crystal  symmetry  system  functional  remark  result
TaB2  P6/mmm  vacancy-mediated migration of beryllium, on Ta's site, paired with a vacancy of Ta  PBEsol on r2SCAN geometries  the same calculation in r2SCAN missed its lab check  activation energy of diffusion at a fixed vacancy concentration 5.12 eV
alpha-MoTe2  -  beryllium dopant on a molybdenum site  hybrid DFT (HSE06)  not converged with the cell's size; a charge may not be stable  transition level above valence band (+1/0) 0.08 eV; transition level below conduction band (+1/0) 1.13 eV
amorphous ternary oxide containing indium and gallium in a mole ratio of 2 to 1  -  Ga atom (bonded to 5 O; 3.82 Å from the defect) at an O vacancy (charge 0; the missing O was bonded to 2 In and 1 Ga; nearest metals Ga at 1.6 Å, In at 2.0 Å, In at 2.6 Å, In at 3.1 Å and In at 3.4 Å)  LAK on r2SCAN geometries  such values missed their lab check; a learned potential made the glass  quadrupole coupling C_Q of ⁷¹Ga -9.9 MHz
glassy SiO_x at x = 1.75 (Si40O70 structural model)  -  reaction Si-O + H2 → Si-H + H-O of one molecule with one Si-O bond, at one 1.63 Å bond picked as typical, with the attacked Si bonded to 3 O and 1 Si, and the leaving O to 2 Si at an angle of 144° to the bond  transition-state theory on r2SCAN+rVV10  not checked against measurements; the glass is a bond-switching model; may be several orders of magnitude too high; no tunnelling or back reaction  log10 of the rate constant in s⁻¹ (once the molecule is beside the bond, 25 °C) -42.1; log10 of the rate per bond in s⁻¹ (in equilibrium with the gas at 1 bar, 25 °C) -43.7